- AuSbO4 (space group I-4): MACE-MPA-0 (machine-learned potential) (remark: doubtful: it relaxed to a cell whose proportions differ from the given one's by over 8%; without LO-TO splitting) highest zone-center phonon frequency 671 cm⁻¹
- PdNiGe (space group P4/nmm): rev-vdW-DF2 density of states within about 0.2 eV of the Fermi level 0.182 states/eV per atom
- zircon-type hafnium orthosilicate, +4.5% [110]/[001] shear strain: PET-MAD-S 1.6 (machine-learned potential) energy relative to the unstrained cell 7.845 meV/atom, shear stress 5.184 GPa
- TiNbCr4 (space group F-43m): MS-PBEl formation energy 0.0 eV per atom